Computed values

| Compound | Space group | System | Functional | Remark | Result |
|---|---|---|---|---|---|
| bare AlN(10-10) surface | - | C atom (in C9H24HfN3; bonded to 2 H, N and C; one of 3 alike) of reacted Hf(NEtMe)4 (split into C9H24HfN3 (on Al and N) and C3H8N (on Al)), θ = 0.59 nm⁻² | r²SCAN ΔSCF on r²SCAN+rVV10 geometries | not checked against measurements; other products may be lower | C 1s XPS peak shift in binding energy, referenced to C with bonds to 2 H, N and C in Hf(NEtMe)4 vapour 0.00 eV; initial-state part of the C 1s binding-energy shift relative to C bonded to 2 H, N and C in gaseous Hf(NEtMe)4 1.24 eV; screening contribution to the C 1s binding-energy shift relative to gas-phase tetrakis(ethylmethylamido)hafnium (C bonded to 2 H, N and C) -1.24 eV |
| gaseous W(C6H6) | - | name: (benzene)tungsten | binary-encounter-Bethe (BEB) theory on G0W0 levels//ωB97X-D3(BJ) | not checked against measurements; a ground state's spin is unsure | k_ion (Maxwellian electrons, kBT = 2 eV) 3.2e-15 m³/s; k_ion (Maxwellian electrons, kBT = 3 eV) 1.4e-14 m³/s; k_ion (Maxwellian electrons, kBT = 5 eV) 5.6e-14 m³/s; k_ion (Maxwellian electrons, kBT = 10 eV) 2.1e-13 m³/s |
| H-terminated Ge(111) (one H per surface Ge atom) | - | etch step (*Ge)SiH(OH)2 + HF(g) → *GeH + SiHF(OH)2(g) (HF breaking the last Si-Ge back bond), computational cell spanning 1.25 nm² in the surface plane | r²SCAN+rVV10 | - | dipole change Δμ per cell along the outward surface normal (TS minus starting surface) 0.14 e Å; q_Hirshfeld(reacting Ge, TS) 0.02 e; q_Hirshfeld(reacting Si, TS) 0.43 e; q_Hirshfeld(reacting F, TS) -0.21 e; q_Hirshfeld(reacting H, TS) 0.02 e; change in outward dipole moment per cell after the reaction step and removal of any gaseous product, relative to the surface before the step 0.23 e Å |
| HfO4Zr | Pc | (Sr_Hf + C_O) complex, polar orthorhombic phase, Hf and Zr in alternate (001) planes, charge -1, spin 1/2, on the O site with 2 Hf and 1 Zr at a mean 2.11 Å, about C1 symmetry, nucleus: O with 2 Zr at 2.05 to 2.18 Å and 1 Hf at 2.12 Å, 2.83 Å from the atom with the most spin | hybrid DFT (HSE06) | - | p-orbital spin population in the atom's PAW sphere 0.017 electrons |
| In-Ga-Zn oxide (amorphous, 4:1:1 metal atomic ratio) | - | In atom (neighbours O at 2.03, 2.19, 2.24, 2.31 and 2.39 Å; nearest metal Ga at 3.26 Å; 1.79 Å from the defect) at an O vacancy with one H 4.0 Å away (charge 0; as H on metal; the missing O was bonded to 3 In and 1 Ga; the metals nearest to the vacant site are In at 1.8 Å, In at 1.9 Å, In at 2.5 Å, In at 3.3 Å and In at 3.4 Å) | DFT (r2SCAN) | a learned potential made the glass; it may ionize in a larger cell; this form is never the stable one in HSE06 | local s spin magnetization inside the PAW sphere 0.053 electrons; p-orbital spin population in the atom's PAW sphere 0.040 electrons; net spin of d character in the atom's projector augmented-wave sphere 0.007 electrons |
| C on Ga's site with added H near the interface of Al2O3 on cation-terminated In0.5Ga0.5As(001) | - | d = 2.9 Å into In0.5Ga0.5As, measured from interface 1 (Al2O3 on the upper, cation-terminated (001) face of In0.5Ga0.5As) | TASK | one site in one model; a metastable level in HSE06; the defect moves or rebonds away from this site; the same calculation in HSE06 missed its lab check | +2/+1 trap level above the In0.5Ga0.5As valence band edge 0.49 eV |
| isolated Au adatom on the bare InP(110) surface | - | - | transition-state theory on HSE06//r²SCAN+rVV10 with r²SCAN+rVV10's prefactor | the same calculation in r2SCAN+rVV10 missed its lab check on barriers | adatom hop rate per path along the second-easiest diffusion direction at 25 °C 0.078 s⁻¹; adatom hop rate per path along the second-easiest diffusion direction at 100 °C 38 s⁻¹; adatom hop rate per path along the second-easiest diffusion direction at 250 °C 45000 s⁻¹; adatom hop rate per path along the second-easiest diffusion direction at 400 °C 2.2e+06 s⁻¹ |
| parallel bilayer of GaSe-type AlSe on GaSe in AbbA BccB stacking | - | stacking listed bottom to top, anions in uppercase, layers strained to a common in-plane lattice constant | HSE06 on r²SCAN+rVV10 geometries | not checked against measurements | VBM relative to the vacuum level above (at 0.18 of the way from Γ to K) -6.032 eV; contribution of layer 1 from the bottom to the valence band maximum 60 %; contribution of layer 2 from the bottom to the valence band maximum 40 %; EC(M) − E_vac,top -3.729 eV; layer-projected weight of the conduction band minimum (CBM) on layer 1 from the bottom 10 %; layer-projected weight of the conduction band minimum (CBM) on layer 2 from the bottom 90 % |
| Ru | P6_3/mmc | periodically ordered alloy containing 1 Pb_Ru per 16 Ru lattice sites, electrically neutral P-6m2 cell of Ru15Pb, tensile test along [0001], fully relaxed apart from the imposed strain | DFT (r2SCAN) | run without spin, though a magnetic state lies lower at the highest stress | lateral strain in the [2-1-10] direction at 1% elongation -0.3 %; lateral strain in the [2-1-10] direction at 2.5% elongation -0.6 %; lateral strain in the [2-1-10] direction at 5% elongation -1.1 %; lateral strain in the [2-1-10] direction at 7.5% elongation -1.5 %; lateral strain in the [2-1-10] direction at 8.8% elongation -1.8 %; lateral strain in the [2-1-10] direction at 10% elongation -2.0 % |
| Ce-alloyed polar Pca2₁ HfO2 with Ce on 12.5% of cation sites | - | (001) film, 0% biaxial strain, Hf28Ce4O64 SQS cell, homogeneous polarization switching via the tetragonal phase | r²SCAN+rVV10 | this method missed its lab check; real films switch at far lower fields | Ec (intrinsic, max. path slope, forward) 14.3 MV/cm; intrinsic Ec from the steepest slope of the path (backward) 13.8 MV/cm |
| single Ti adatom at a close-packed step of Ir(100) | - | - | RPBE | the same calculation in r2SCAN+rVV10 missed its lab check on metal adatoms | Ead at the lower side of the step edge (isolated-atom reference, negative = stable) -7.214 eV |
| BH2OC(CF3)(CHC(CF3)(O))_ad → hfac_ad + BH2_ad at the rhodium (100) surface | - | hfac: hexafluoroacetylacetonate | harmonic transition-state theory on rev-vdW-DF2 | this method missed its lab check on barriers; a lower, chelated state may have been missed | log10 of the forward rate constant in s⁻¹ at 200 °C 6.7; log10 of the forward rate constant in s⁻¹ at 300 °C 7.8; log10 of the forward rate constant in s⁻¹ at 400 °C 8.5 |
| O vacancy with added NH near the interface of SiO2 on the polar faces of 4H-SiC (model 3) | - | depth 0.8 Å in a-SiO2 from interface 1, on Si-face 4H-SiC (0001) | HISS | one site in one model; one charge is only metastable; the passivant doesn't stay bonded at the defect; the same calculation in HSE06 missed its lab check | thermodynamic charge-state transition energy (0/-2) measured from the valence band top of 4H-SiC 3.91 eV |
| polar orthorhombic (Pca21) ZrO2 | - | (011) film at +3% biaxial strain, lowest unconstrained path found for polarization reversal in 32 formula units | r²SCAN+rVV10 | not checked against measurements; the path passes a structure below both polar states | ferroelectric switching barrier 19.9 meV per formula unit |
| the reaction SiH3Cl* → SiH3* + Cl* on Si-terminated tetragonal MoSi2(112) precovered with 16.9 F per nm² | - | 1.24 nm² cell | r²SCAN+rVV10//rev-vdW-DF2 | the same calculation in rev-vdW-DF2 missed its lab check on clean surfaces' barriers; the surface itself rearranges; the layer rearranges into a higher form than its reference, and a lower one may exist; the layer has a lower arrangement that the search missed; may include a further rebuilding of the surface | reverse activation energy relative to the separately adsorbed products 1.69 eV |
| Cu_i in a-SiCN:H ([H] = 21 at.%) | - | q = +1, cell-to-cell mean | DFT (r2SCAN) | the glass is a bond-switching model; the guest binds to a flaw of the glass in some cells | Q_Bader(Cu) at the initial minimum of the migration path 0.54 e; M_tot at the migration IS 0.0 Bohr magnetons; NN distance of Cu (initial state, IS, of the migration path) 2.00 Å; elastic strain energy of the glass network at the start of migration 0.05 eV |